| Formula | Symmetry | Functional | Theoretical band gap [eV] |
|---|---|---|---|
| orthorhombic Lu$_2$BaO$_4$ | Pnma, orthorhombic | r²SCANh | 4.46 |